compound & space group & theory & atomic volume [Å³/atom] \\
\hline
BeTiN2 & P3m1 & r2SCANh & 9 \\